crystal	system	functional	remark	⁷¹Ga quadrupole coupling C_Q (eQV_zz/h) [MHz]
gallium zinc oxide (amorphous, 5 Ga per 1 Zn)	Ga atom (bonded to 4 O at 1.79 to 1.83 Å), quenched structure 2, no defects	HSE06 on r2SCAN geometries	such values missed their lab check; a learned potential made the glass; the sign means little, as η is near 1	14.6
Ga₂O₃ (amorphous)	Ga atom (bonded to 5 O at 1.85 to 1.97 Å), quenched structure 2, no defects	r2SCAN with semicore states	such values missed their lab check; a learned potential made the glass	-5.0
a-InGaZnO₄ cooled at a rate of 3 × 10¹² K/s	Ga atom (bonded to 4 O at 1.83 to 1.92 Å), quenched structure 8, no defects	r2SCAN with semicore states	such values missed their lab check; a learned potential made the glass	14.8
non-crystalline In–Ga–Zn oxide with [In]:[Ga]:[Zn] = 1:3:2	Ga atom (bonded to 4 O; 2.74 Å from the defect) at interstitial H (charge -1; as a hydroxyl; nearest metals Ga at 2.4 Å, Zn at 2.5 Å, Zn at 2.5 Å, Zn at 2.7 Å and Ga at 2.7 Å)	LAK on r2SCAN geometries	such values missed their lab check; a learned potential made the glass; metals trap two of the electrons, and in HSE06 such forms are almost never as stable as charge +1; includes a lasting rearrangement of the glass; the sign means little, as η is near 1	-10.7
non-crystalline In–Ga–Zn oxide with [In]:[Ga]:[Zn] = 1:2:1	Ga atom (bonded to 5 O; to 4 O without the defect; 2.43 Å from the defect) at interstitial H (charge -1; as a hydroxyl; nearest metals Ga at 2.4 Å, In at 2.5 Å, Ga at 3.0 Å, In at 3.3 Å and Ga at 3.3 Å)	HSE06 on r2SCAN geometries	such values missed their lab check; a learned potential made the glass; metals trap two of the electrons, and in HSE06 such forms are almost never as stable as charge +1; includes a lasting rearrangement of the glass	-9.3